PBEsol ΔSCF on r2SCAN+rVV10 geometries gives a surface Ti atom (bonded to 10 Si; 2.1 Å below the surface's top heavy atom; one of 4 alike) of bare C54-TiSi2(001) (remark: its lab check passed, but had no case like this; the thin slab distorts; the surface is metastable, as it has a lower form; its calibration, in a metal, may not carry over) a core-level Ti 2p3/2 binding energy (from the Fermi level, calibrated to one measured line) of 453.67 eV.
r2SCAN ΔSCF on r2SCAN+rVV10 geometries gives a surface Ti atom (bonded to 3 O, and to O of the adsorbate; 0.6 Å above the adsorbate-free surface's top heavy atom) beside reacted O3 (split into O (on Ti) and O2 (on Ti)) on TiN(111) slab capped by a complete O plane in place of the next N plane, with one O–H bond per three capping O atoms (coverage 1.08 per nm²) (remark: its lab check passed, but had no case like this; an idealized termination; its calibration, in a metal, may not carry over; other products may be lower) a core-level Ti 2p3/2 binding energy (from the Fermi level, calibrated to one measured line) of 456.15 eV.